DFT results

| compound | symmetry | system | theory | remark | result |
|---|---|---|---|---|---|
| Nb6CuAsP | P-6, No. 174 | -1.2% biaxial strain in the (0001) plane | r2SCAN meta-GGA | - | lattice constant a 6.914 Å; c 3.545 Å; density 8.223 g/cm^3; average nearest-neighbour interatomic distance 2.562 Å; shortest Cu–neighbor distance in the first coordination shell 2.504 Å; maximum first-shell bond length around copper 2.504 Å |
| PtPd3Ni4 | I4/mmm, No. 139 | -3% biaxial strain in the (001) plane | GGA-PBEsol | - | lattice constant a 3.658 Å; c 14.80 Å; density 12.56 g/cm^3; average nearest-neighbour interatomic distance 2.586 Å; shortest Pd–neighbor distance in the first coordination shell 2.586 Å; maximum first-shell bond length around palladium 2.606 Å |
| Rb2CrCl2Br2 | I4/mmm, No. 139 | spins alternating (001) planes | GGA-PBEsol | - | lattice constant a 4.971 Å; c 16.57 Å; density 3.679 g/cm^3; average nearest-neighbour interatomic distance 2.760 Å |
| Cr3WB4 | Pc, No. 7 | -1.2% biaxial strain in the (001) plane | r2SCAN meta-GGA | - | lattice constant a 4.149 Å; b 4.150 Å; c 8.328 Å; density 9.162 g/cm^3; average nearest-neighbour interatomic distance 1.973 Å; shortest W–neighbor distance in the first coordination shell 2.195 Å |
| VNbTaO6 | P42nm | no spin | r2SCAN meta-GGA | - | lattice constant a 4.810 Å; c 8.694 Å; density 6.949 g/cm^3; average nearest-neighbour interatomic distance 1.964 Å |
| Fe9O10 | P-1, No. 2 | - | r2SCAN meta-GGA | not the ground state | lattice constant a 5.123 Å; b 6.014 Å; c 6.770 Å; density 5.789 g/cm^3; average nearest-neighbour interatomic distance 2.035 Å |
| CsBrF2 | R-3m, No. 166 | - | HSE06 hybrid DFT | - | lattice constant a 4.911 Å; c 18.47 Å; density 3.239 g/cm^3; average nearest-neighbour interatomic distance 2.231 Å |
| Ga2SeS | P2/m | -0.5% uniaxial strain along [010] | GGA-PBEsol | - | lattice constant a 4.550 Å; b 3.738 Å; c 9.908 Å; density 4.937 g/cm^3; average nearest-neighbour interatomic distance 2.393 Å; shortest Ga–neighbor distance in the first coordination shell 2.368 Å |